formula & case & functional & remark & result \\
\hline
the gas-phase dissociation Re(NMe2)⁻ → Re + NMe2⁻ & - & ωB97M-V//ωB97X-D3(BJ) & not checked against measurements & dissociation energy at 0 K 2.35 eV \\
Ru (0001), bare & reaction [S]* + HfCl4 → Cl* + [S]HfCl3* at a full inhibitor layer of benzenethiol (bound by PhSH → C6H5* + S* + ½ H2; 1.9 per nm²), 1.57 nm² periodic slab, gas held at 10 Pa & transition-state theory on rev-vdW-DF2//r2SCAN+rVV10 & not checked against measurements; an unconfirmed saddle; with estimated vibrations & log10 of the rate constant of the reaction from the adsorbed state in s⁻¹ (250 °C) 8.7 \\
3C-GaP & interstitial aluminum diffusion, path: the lowest for long-range travel, charge +1 & DFT-PBEsol & a rival form or path lies close; not checked against measurements & lowest principal value of the saddle's elastic dipole less the ground state's orientation average (positive if it expands the crystal) -1.8 eV; middle principal value of the saddle's elastic dipole less the ground state's orientation average (positive if it expands the crystal) -1.8 eV; highest principal value of the saddle's elastic dipole less the ground state's orientation average (positive if it expands the crystal) 8.7 eV \\
reaction TiHI3* + H* → TiI3* + H2* on Al-terminated Al3Ti(110) & - & rev-vdW-DF2 & the saddle is only one stage's, and another may be higher; DFT didn't follow the whole path & Ti-H distance in the transition state (breaking bond) 2.52 Å; H-H distance in the transition state (forming bond) 0.77 Å; magnitude of the transition state's imaginary frequency (rigid slab) 268 cm-1; net Bader charge on the adsorbate in the transition state -0.91 e; zero-point correction to the forward barrier -0.03 eV \\
single Ti atom adsorbed on a suspended 2H-MoS$_2$ monolayer & - & hybrid DFT (HSE06) & such sites, shapes and spins missed their lab check & net spin moment (charge +2) 2 μB; distance from the Ti atom to its nearest neighbour, S (charge +2) 2.43 Å; height of the Ti atom above the sheet's outer atomic plane (charge +2) 1.56 Å; Bader charge of the Ti atom (charge +2) 1.44 e; net spin moment (charge +1) 3 μB; distance from the Ti atom to its nearest neighbour, S (charge +1) 2.40 Å \\
intermediate complex in the gas-phase oxidative addition reaction of RhCl(CO) with Si$_2$H$_6$ yielding Rh(SiH$_3$)$_2$Cl(CO) & S = 1, with both the original and the newly formed bonds & PW6B95-D3(BJ)//ωB97X-D3(BJ) & not checked against measurements & enthalpy at 298 K relative to the separated reactants -83.3 kJ/mol \\
otherwise H-passivated Si(110) surface & reaction SiH3Cl(g) → SiH3* + Cl* (dissociative adsorption) at two bonded surface atoms (bare Si and bare Si), 1.25 nm² slab cell & HSE06-D3(BJ)//r2SCAN+rVV10 & r2SCAN+rVV10 missed its lab check on barriers & activation barrier (from the adsorbed state) 0.11 eV; transition-state energy (relative to the separated reactants) -0.40 eV; reverse barrier 2.14 eV; overall barrier (largest rise from any state to a later one) 0.11 eV \\
2H-WSe$_2$ & $\mathrm{Ni_{W}}$ & r2SCAN+rVV10 with HSE06 band edges & such peaks were too low in GaN; this method missed its lab check on levels & emission peak if radiative (electron capture at charge 0) 0.75 eV \\